DFT results

Calculations on one adsorbed Au atom on a (111)-oriented Ag substrate compressed by 3% along both in-plane directions with r2SCAN+rVV10 yield a d_TS(ad–Ag), shortest, lowest-barrier hop of 2.65 Å, a h_TS of the easiest hop (zero at the clean surface's outermost atom) of 2.09 Å, a net atomic charge from Bader analysis at the saddle of the easiest hop of -0.30 e and a size of the adatom's Hirshfeld spin moment at the activated state of the easiest hop of 0.00 μB.